Calculations on Ce2GeNbN5 (Cmc21) with DFT-r2SCAN yield a shortest Ge–N bond length of 1.86 Å, a shortest Nb–N bond length of 1.96 Å and a shortest Ce–N bond length of 2.39 Å.
With r2SCAN+rVV10, we obtain for Ba2Au3ZnSb4 (P-4m2) a shortest Au–Sb bond length of 2.70 Å, a shortest Zn–Sb bond length of 2.80 Å and a shortest Ba–Au bond length of 3.61 Å.
Calculations on Ac2SeS2 (P-3m1) with r2SCAN+rVV10 yield a shortest Ac–S bond length of 2.91 Å and a shortest Ac–Se bond length of 3.36 Å.
With DFT-r2SCAN, we obtain for Am4Pd3Au (Pmm2) a shortest Pd–Au bond length of 2.83 Å, a closest Pd–Pd contact distance of 2.83 Å and a shortest Am–Pd bond length of 3.02 Å.